Simulation summary

With rVV10, we obtain for Sn₄S₅Se₃ (space group Pm, #6) (remark: doubtful) a conduction-band effective mass of 0.32 mₑ.
Calculations on GaPt₂Y₃ (space group P4/mmm, #123) with HSE12s yield a density of electronic states g(E) within roughly 0.2 eV on either side of the Fermi level of 0.455 states/eV per atom, a modulus of rigidity (Hill average) of 40.09 GPa, an aggregate Young's modulus Y (VRH) of 105.2 GPa, a C11 of 141.1 GPa, a C12 of 81.51 GPa and a C13 of 60.57 GPa.
With DFT-PBEsol, we obtain for H8PNF2 (space group F-43m) a direction-averaged hole mass m_h (harmonic mean) of 2.304 mₑ and a highest phonon frequency at q = 0 for the cell used in the calculation of 3052 1/cm.
With vdW-DF-C09, we obtain for AlCu₂Ir (space group F-43m, #216) an atomic volume of 13 Å^3/atom.
Calculations on Pd₂MgCaO₆ (space group Amm2, #38) with mBEEF (remark: doubtful) yield a direction-averaged hole mass m_h (harmonic mean) of 2.541 mₑ.
Calculations on Pt2InZn (space group Pmmm) with DFT-PBEsol yield a density of electronic states g(E) within roughly 0.2 eV on either side of the Fermi level of 0.254 states/eV per atom, a modulus of rigidity (Hill average) of 50.56 GPa, an aggregate Young's modulus Y (VRH) of 139.0 GPa, a ħω_p (directional average) of 6.780 eV, a direction-averaged resistivity scaling figure of merit (ρ_0λ) of 12.19 10⁻¹⁶ Ω m² and a Voigt-Reuss-Hill Poisson ratio ν_VRH of 0.375.
Calculations on La₆As₂SbBi₂P (space group C2/m, #12) with DFT-PBEsol yield a compression modulus of 62 GPa.
With LAK, we obtain for SnCeO₄ (space group P4/nmm, #129) (2 + 2 superlattice) a ΔE_f of -2.7 eV/atom.
Calculations on inverse perovskite SnSr₃O (+2.4% biaxial strain in the (001) plane) with r²SCAN+SOC yield an E_strain of 9.799 meV/atom and an average in-plane stress (tensile positive) of 2.304 GPa.
With DFT-r2SCAN, we obtain for NbCr (space group Pm-3m, #221) a density of 8.207 g cm⁻³, an average nearest-neighbor distance of 2.670 Å, a unit cell dimension a of 3.083 Å and a mean Cr-site bond distance (CN = 8) of 2.670 Å.
Calculations on HgCd₂SeTe₂ (space group C2, #5) with DFT-r2SCAN yield a unit cell dimension a of 7.680 Å, a unit-cell edge length b of 4.498 Å, a cell length c of 10.34 Å, a density of 7.079 g cm⁻³, an average nearest-neighbor distance of 2.691 Å and a conventional-cell β of 94.02 deg.
With DFT-r2SCAN, we obtain for BeHg₂MgTe₄ (space group P-4m2, #115) a direction-averaged hole mass m_h (harmonic mean) of 0.205 mₑ.